First-principles data

amorphous In-Ga oxide (In:Ga = 1:5), O atom (bonded to 3 Ga; 2.37 Å from the defect) at an O vacancy (charge +2; the missing O was bonded to 3 Ga; nearest metals Ga at 1.8 Å, Ga at 2.0 Å, Ga at 2.3 Å, Ga at 2.5 Å and Ga at 3.2 Å); DFT-r2SCAN (remark: such values missed their lab check; a learned potential made the glass; includes a lasting rearrangement of the glass); quadrupole coupling C_Q of ¹⁷O: 4.70 MHz; field-gradient asymmetry η: 0.46
a-Ga-Zn-O (cation ratio Ga:Zn = 5:1), O atom (bonded to 3 Ga; 1.89 Å from the defect) at interstitial H (charge -1; as a hydroxyl; nearest metals Ga at 2.2 Å, Zn at 2.5 Å, Ga at 2.5 Å, Ga at 2.7 Å and Ga at 3.1 Å); DFT-r2SCAN (remark: such values missed their lab check; a learned potential made the glass; metals trap two of the electrons; includes a lasting rearrangement of the glass); quadrupole coupling C_Q of ¹⁷O: 4.40 MHz; field-gradient asymmetry η: 0.45
a-Ga-Zn-O (cation ratio Ga:Zn = 1:1), O atom (bonded to 2 Ga and 1 Zn; 3.98 Å from the defect) at an O vacancy (charge +2; the missing O was bonded to 1 Ga and 3 Zn; nearest metals Ga at 2.1 Å, Zn at 2.2 Å, Zn at 2.3 Å, Zn at 2.4 Å and Zn at 3.7 Å); HSE06 on r2SCAN geometries (remark: such values missed their lab check; a learned potential made the glass); quadrupole coupling C_Q of ¹⁷O: 5.53 MHz
amorphous In-Ga oxide (In:Ga = 2:1), O atom (bonded to 2 In and 1 Ga; 3.37 Å from the defect) at an O vacancy with one H 2.6 Å away (charge -1; as H on metal; the missing O was bonded to 2 In and 1 Ga; the metals nearest to the vacant site are In at 1.4 Å, In at 1.9 Å, Ga at 2.2 Å, In at 3.4 Å and In at 3.4 Å); HSE06 on r2SCAN geometries (remark: such values missed their lab check; a learned potential made the glass; metals trap two of the electrons, and in HSE06 such forms are almost never as stable as charge +1); quadrupole coupling C_Q of ¹⁷O: 5.90 MHz